Calculated properties

We ran r2SCAN+rVV10 on RbTl₂IBr₂ in P3̄m1, trigonal and found that its average volume per atom is 39.3 Å³/atom. When Rb4Mn7As6 in C2 is calculated with r2SCAN+rVV10 (remark: the magnetic order is undecided), the max. atomic moment is 4.12 Bohr magnetons and the saturation magnetic polarisation Js is 0.00 T. We ran HSE06 on KAg(CO₃)F in Ima2, orthorhombic and found that its Eg^HSE06 is 1.62 eV. When MgHfO3 in R3c is calculated with vdW-DF-cx, the formation energy per atom is -3.28 eV per atom. When TaSeS in P63mc is calculated with r2SCAN+rVV10 (remark: the magnetic order is undecided), the max. atomic moment is 0.33 Bohr magnetons and the unsigned degree of spin polarisation at EF is 46 %. When CaAuSb in P6₃mc, hexagonal is calculated with r²SCAN, the net magnetization is 0.00 μB per atom. We ran r²SCAN on Zr₅ZnGa₂ in Cmcm, orthorhombic and found that its formation energy per atom is -0.43 eV per atom. When Sr3Os2Tc2O12 in C2 is calculated with r²SCAN, the volume increase of the magnetic state relative to the nonmagnetic state is 1.03 % and the magnetic deformation ΣM is 0.31 %.